Calculated properties

Crystal & Case & Method & Remark & Thermochemical onset at 0 K [eV] \\
\hline
the gas-phase ion-pair formation e⁻ + CH3C≡CH → CH2C≡CH⁺ + H⁻ + e⁻ & parent molecule: propyne & PBE0-D3(BJ)//ωB97X-D3(BJ) & not checked against measurements & 11.87 \\